Simulation summary

MgO, point defect Cr_Mg, charge 0, spin 2, about D4h symmetry, nucleus: Mg with 6 O at 2.05 to 2.11 Å, 4.23 Å from the atom with the most spin, mean of 4 alike by PBEsol on HSE06 geometries => magnesium-25 quadrupole coupling constant eQV_zz/h -2.82 MHz, Voronoi spin population of the atom 0.005 electrons